Computed values

compound & system & functional & remark & result \\
\hline
Br2 adsorbed on fluorinated monoclinic HfO2(-111), with 18.3 F per nm² & coverage 0.76 per nm², intact & r2SCAN+rVV10 & the surface is metastable, as it has a lower form & shortest interfacial Br-Hf bond, adsorbate Br to substrate Hf 3.42 Å; maximum change in Br–Br bond length upon adsorption 0.004 Å \\
Ti diffusion along the [1-210] symmetric tilt boundary with a (10-11) boundary plane in hcp Ru & - & r²SCAN & this method missed its lab check & E$_{segr}$ vs the solute in its ground-state site in bulk Ru (<0 = bound) -0.25 eV \\
the gas-phase reaction Te(iPr)2 + NH3 → Te(iPr)(NH2) + C3H8 & - & transition-state theory on CCSD(T)//PBE0-D3(BJ) & not checked against measurements; the barrier from the reactants' complex may be much higher & log10 of the pseudo-first-order rate constant in s⁻¹ at 100 Pa of co-reactant and 200 °C -25.4; log10 of the pseudo-first-order rate constant in s⁻¹ at 100 Pa of co-reactant and 300 °C -20.5; log10 of the pseudo-first-order rate constant in s⁻¹ at 100 Pa of co-reactant and 400 °C -17.0 \\
N on O's site in amorphous InGaZnO4 of low density (5.24 g/cm³) & mean over 3 sites with 1 In + 1 Ga + 1 Zn around the replaced O & HSE06 & a learned potential made the glass; not checked against measurements, and a related check on crystals missed; a single hole may be bound too weakly & effective electron–electron correlation energy U 0.79 eV \\